Simulation summary

* SiO$_{2}$ on fully strained Si$_{0.75}$Ge$_{0.25}$(001) (a$_{∥}$ = a_Si), Si dangling bond (backed by two Si and one Ge, a model of the Pb1 centre) with added H near the interface, 1.0 Å from interface 1 on the Si$_{0.75}$Ge$_{0.25}$ side: HISS (remark: one site in one model; shallow levels aren't counted; a lower structure may be missing) stable charge state q for E$_{F}$ anywhere in the Si$_{0.75}$Ge$_{0.25}$ band gap 0.00 e